formula  symmetry  system  theory  remark  result  experiment
rhombohedral BaOsF₆  R3̄m, No. 166  Sr dopant on a Ba site (SrBa), 1 out of 4  LDA  -  M_tot per cell 8 Bohr magnetons; maximum local spin moment 1.534 Bohr magnetons  -
PtPdNi6  Pmm2  -  r²SCAN  -  lattice constant a 4.183 Å; lattice parameter b 5.102 Å; c lattice constant 4.440 Å; crystal density 11.45 g/cm3; mean NN distance 2.494 Å; mean interatomic distance between palladium and its 12 nearest neighbouring atoms 2.570 Å  -
LaCu4Ga6  P-6m2  Cd substituting for Ga (12-fold site), 1 in 18  r²SCAN+SOC  -  density of states within about 0.4 eV of the Fermi energy 0.297 states/eV per atom  -
Hf2FeIn  P4/mmm  (110) surface, 6.4 Å film  WC  doubtful  density of states within about 0.2 eV of the Fermi energy 0.979 states/eV per atom  -
tetragonal Fe₂Co₅Ni₂Si  P4/mmm, No. 123  (110) face, 3.5 Å thick film  PBEsol+DMFT  -  maximum long-time d-shell magnetic moment in the paramagnetic phase 2.555 Bohr magnetons; largest instantaneous d-shell magnetic moment 2.771 Bohr magnetons  -
Ca3ZnN  Pm-3m  -  rVV10  -  density of states within about 0.4 eV of the Fermi energy 0.668 states/eV per atom  -
hexagonal ZrPtSi  P6̄2m, No. 189  -  r²SCAN  -  heat of formation -1.2 eV atom⁻¹  -
tetragonal ZrTiSi  P4/nmm, No. 129  (100) face, 9.4 Å thick film  GGA-PBEsol  -  WF 3.8 eV  -
FeB4O7  Cmcm  Mn substituting for Fe, 1 in 4  HSE12  doubtful  calculated widest band gap in the vicinity of the Fermi level 4.974 eV  -
Au3Cu  I4/mmm  (100) surface, 9.9 Å film  HSE06  -  WF 4.8 eV  -
orthorhombic La₅YIn₆  Immm, No. 71  (010) face, 7.7 Å thick film  GGA-PBEsol  -  WF 3.7 eV  -
rhombohedral Sb  R-3m  -  r²SCAN  -  lattice constant a 4.341 Å; c lattice constant 11.59 Å  a = 4.308 Å (rhombohedral, hexagonal axes)
HfNb4C3  P63/mmc  N substituting for C (site 2 of 2), 16.7% N  AM05  -  density of states within about 0.4 eV of the Fermi energy 0.615 states/eV per atom  -
kesterite-type Cu₂ZnSnS₄  -  Si dopant on a Sn site (SiSn), 20% Si doping  GGA-PBEsol  doubtful: the result may have an error that comes from the set-up or the analysis  calculated widest band gap in the vicinity of the Fermi level 0.357 eV  -
orthorhombic Au₁₃Ag₃  Amm2, No. 38  neutral Ag monovacancy (VAg) (next to 2 Ag and 10 Au), 32-atom host supercell  r²SCAN  -  density of states within about 0.4 eV of the Fermi energy 0.256 states/eV per atom  -
orthorhombic BaPd₄B  Pnma, No. 62  (001) face, 17.9 Å thick film  HSE06  doubtful: it includes the strain energy of another functional's geometry  surface formation energy 0.9 J/m^2  -
orthorhombic Ni₆AuIn₃Sn₂  Pmm2, No. 25  -  r²SCAN  -  lattice constant a 4.327 Å; lattice parameter b 5.198 Å; c lattice constant 8.967 Å  -
LiBaNb2O6  P4/mmm  -  PBEsol+DMFT  -  maximum long-time d-shell magnetic moment in the paramagnetic phase 0.111 Bohr magnetons; largest instantaneous d-shell magnetic moment 1.423 Bohr magnetons; quasiparticle mass enhancement 1.137  -
hexagonal PdIn  P6/mmm, No. 191  neutral interstitial Pd (Pdᵢ), supercell of 36 atoms, under indium-rich conditions  SOGGA  doubtful: it includes the strain energy of another functional's geometry  defect formation energy 0.7 eV  -
tetragonal WRu₂  I4₁/amd, No. 141  (001) face, 11.7 Å thick film  GGA-PBEsol  -  surface formation energy 3.6 J/m^2  -
monoclinic CrP₄  C2/c, No. 15  -  HSE06  doubtful: it includes the strain energy of another functional's geometry  heat of formation -0.2 eV atom⁻¹  -
Mg4Zr8In19Pb  Cm  -  HSE06  -  density of states within about 0.4 eV of the Fermi energy 0.379 states/eV per atom  -
tetragonal Hf₄Fe  I4/m, No. 87  (100) face, 7.7 Å thick film  r²SCAN  -  net spin moment 0.2 μ_B/atom  -
orthorhombic NbRh  Pmma, No. 51  Hf dopant on a Nb site (HfNb) (site 2 of 2), 1 out of 12  GGA-PBEsol  -  energy of substitution -0.4 eV  -